First-principles data

HSE06 hybrid DFT predicts that the complex formed by Si on the B site and a B vacancy defect in hexagonal BN (at the measured lattice, charge -3, spin 1/2, about C1 symmetry, nucleus: N with 2 B at 1.41 to 1.45 Å and 1 Si at 1.71 Å, 1.71 Å from the atom with the most spin) (remark: the sign means little, as η is near 1) has a ¹⁴N nuclear quadrupole coupling constant of -0.42 MHz and a η_Q of 0.97.

r2SCAN on HSE06 geometries gives Mg on Al's site next to S on N's site in wurtzite AlN (P63mc) (charge +1, spin 1/2, about Cs symmetry, nucleus: N with 4 Al at 1.86 to 1.90 Å, 2.96 Å from the atom with the most spin, mean of 2 alike) a ¹⁴N nuclear quadrupole coupling constant of -0.08 MHz and a spin density integrated over the atom's Voronoi cell of 0.032 electrons.